free-standing (001) slab of polar orthorhombic (Pca21) Hf₀.₅Zr₀.₅O₂ with 6 cation layers, polar direction c, Hf/Zr/Hf/Zr plane sequence, per 26 Å² cell the positive face gains 1 F⁻ and the negative face an equal number of H⁺ by HSE06 on r2SCAN+rVV10 geometries (remark: not checked against measurements; sensitive to the arrangement of H; the k-mesh can miss a band edge) → E_ea relative to the bulk conduction-band edge (positively polarised face) 1.76 eV, electron affinity (EA) based on the bulk conduction band edge, on the face with negative polarisation charge 1.70 eV
oxygen interstitial in a-InGaZnO₄, site with a peroxide configuration at q = 0, O–Ga = 1.88 Å and O–Zn = 2.07 Å on one O, O–Zn = 2.00 and 2.22 Å on the other by r2SCAN (remark: a learned potential made the glass; not checked against measurements, and a related check on crystals missed; a single hole may be bound too weakly; one site in one model; includes a lasting rearrangement of the glass) → U_eff -0.43 eV
Σ = 33 (441)[11̄0] symmetrical tilt GB in CsCl-type IrAl by PBEsol (remark: not checked against measurements) → grain boundary energy 1.461 J m⁻²
4H-SiC(112̄0) surface covered with nitrided SiO₂, C atom (bonded to 3 Si at 1.78 to 1.79 Å; 0.0 Å from the defect's centre; 0.7 Å into the 4H-SiC from the interface) at a C dangling bond (backed by three Si) (charge -1; 0.7 Å into the 4H-SiC from the interface) in a stack by PBEsol ΔSCF on HSE06 geometries (remark: atoms' shifts narrowly missed their lab check; one small model of the interface) → E_B(C 1s) − ⟨E_B⟩(C 1s inside defect-free 4H-SiC) -1.89 eV, C 1s binding energy shift due to initial-state effects, relative to the line averaged over the 4H-SiC interior before the defect is introduced -1.95 eV, final-state shift ΔE_final(C 1s) vs. the mean line inside defect-free 4H-SiC 0.06 eV